We ran HSE on thallium lead tin fluoride (Tl2PbSnF6) (R3) and found that its calculated E_g (direct) is 4.05 eV. When CsYBeSe3 (Cmcm) is calculated with HSE, the calculated E_g (direct) is 3.06 eV, the volumetric mass density is 4.40 g/cc and the ΔE vs. competing phases is 6 meV per atom. We ran GGA-PBE on tetragonal TlInSe2 (I4/mcm) and found that its calculated E_g (direct) is 0.74 eV. Experiment gives it a smallest direct gap of 1.36 eV (TlSe type, single crystal, forbidden direct transition fit, optical absorption). We ran HSE on rubidium lutetium chloride (Rb3Lu2Cl9) (P-3m1) and found that its calculated E_g (direct) is 6.20 eV. When Na4NbS2F3 (P3m1) is calculated with HSE06+D3, the calculated E_g (direct) is 2.25 eV, the volumetric mass density is 3.65 g/cc and the ΔE vs. competing phases is 17 meV per atom. When sodium sulfide (Na2S) (P-62m) is calculated with HSE, the calculated E_g (direct) is 2.98 eV. We ran HSE on tetragonal BiOBr (P4/nmm) and found that its calculated E_g (direct) is 3.28 eV. As measured, it has a smallest direct gap of 3.0 eV (293 K, optical absorption). We ran HSE on potassium lithium molybdenum oxide (KLiMoO4) (P6_3) and found that its calculated E_g (direct) is 6.06 eV. When cesium rubidium platinum arsenide (CsRbPtAs2) (I4/m) is calculated with HSE, the calculated E_g (direct) is 1.62 eV. When europium bismuth oxide (EuBiO4) (P2/c) is calculated with r²SCAN+rVV10, the calculated E_g (direct) is 0.59 eV. We ran HSE on CaHSI (P6_3mc) and found that its calculated E_g (direct) is 5.10 eV. We ran r²SCAN+U on NiFe2TiO6 (R3) and found that its calculated E_g (direct) is 2.67 eV. We ran HSE on rubidium gallium hydride (RbGaH2) (I4_1/amd) and found that its calculated E_g (direct) is 0.93 eV. When scandium oxide (Sc2O3) (P-3m1) is calculated with HSE, the calculated E_g (direct) is 5.66 eV, the volumetric mass density is 4.18 g/cc and the ΔE vs. competing phases is 144 meV per atom. Experiment gives Sc2O3 (Ia-3) a density of 3.9 g/cm³. Experiment gives Sc2O3 (cubic, Ia-3) a band gap of 6.0 eV. We ran HSE on LiBaPO4 (P6_3) and found that its calculated E_g (direct) is 6.61 eV, its volumetric mass density is 4.02 g/cc and its ΔE vs. competing phases is -5 meV per atom. When holmium lutetium sulfide (HoLuS3) (R3) is calculated with HSE (remark: 4f levels left out), the calculated E_g (direct) is 3.50 eV.